When Al3 Ga1 In2 N7 Sc1 (#8) is calculated with DFT-PBEsol, the energy of mixing ΔE$_{mix}$ (reference states: ScGa$_3$Al$_3$N$_7$ and ScIn$_3$Al$_3$N$_7$, both in space group Cm) is 2.525 meV per atom and the harmonic average of the effective mass of holes over crystal directions is 0.904 mₑ.